Ta3Nb3C5N (C2) / DFT-PBE (remark: doubtful: the cell and its end members may not have kept one structure) / mixing energy relative to TaNbN₂ and TaNbC₂ in the C2 structure: -20.69 meV per atom
rocksalt zirconium nitride (Fm-3m), hydrogen substitutional on nitrogen (HN), 1 in 16 / DFT (LDA) / electronic density of states near the Fermi level (within about 0.4 eV): 0.326 states/eV per atom
YScN₂ (010) surface (C2/m), 6.6 Å film / MACE-MPA-0 (machine-learned potential) / surface energy: 1.95 J m⁻²
TaVC (P3m1) / DFT-PBE / electronic density of states near the Fermi level (within about 0.2 eV): 0.381 states/eV per atom / mean carrier speed at the Fermi energy: 2.604 10⁵ m/s
MoTe2, Sb substituting for Te in a sheet, 12.5% Sb / DFT-PBEsol / thickness between the outermost atoms: 3.827 angstrom / mean dopant–neighbour distance over the 3 closest atoms: 2.766 angstrom / relative change in area per atom: -1.765 %
ZrGa₃ (100) surface (I4/mmm), 3.9 Å film / DFT-PBE / surface energy: 1.39 J m⁻²
Pb2Sn2Se3S (I4/mmm) / PET-OMAD-S (machine-learned potential) (remark: doubtful: the cell and its end members may not have kept one structure) / mixing energy relative to PbSnS₂ and PbSnSe₂ in the Pmm2 structure: 3.700 meV per atom
Ge3Si (R3m), (11-20) surface, 6.0 Å film, hydrogen-capped / DFT-PBE / conduction band minimum below the vacuum level: 2.97 eV
SnSi3C4 (P3m1), (11-20) surface, 6.4 Å film / DFT-PBEsol / surface energy: 2.21 J m⁻²
MnCo3 (P4/mmm) / PET-OMat-S (machine-learned potential) / Voigt–Reuss–Hill shear modulus: 74.18 GPa / E_VRH: 190.8 GPa / elastic modulus C11: 194.6 GPa / elastic modulus C12: 128.6 GPa / elastic modulus C13: 125.1 GPa / elastic modulus C33: 189.7 GPa
LaBiScAlO₆ (R3) / DFT-PBE (remark: doubtful: it includes the strain energy of another functional's geometry) / E_f: -2.84 eV/atom
InGa3Se2S2 (P3m1), neutral Ga-on-In antisite, 32-atom cell / PBE+D3(BJ) / mean outward displacement of first-shell atoms from the defect site: -0.135 angstrom / maximum host-atom displacement Δr_max: 0.160 angstrom
germanium-I (001) surface, 5.7 Å film, hydrogen-capped / MS2 (remark: doubtful: it includes the strain energy of another functional's geometry) / surface energy referenced to the bulk and molecular H₂: 0.573 J m⁻²
yttrium monochloride, sulfur substitutional on chlorine (SCl) in a sheet, 25% S / DFT (r2SCAN) / electronic density of states near the Fermi level (within about 0.4 eV): 0.811 states/eV per atom
Ag3In (P-6m2), (11-20) surface, 4.6 Å film / r2SCAN+SOC (remark: doubtful: it includes the strain energy of another functional's geometry) / surface energy: 0.81 J m⁻²
WMoO6 (Amm2), sheet, 1 layer / hybrid DFT (HSE06) (remark: doubtful) / E_vac − E_VBM: 9.66 eV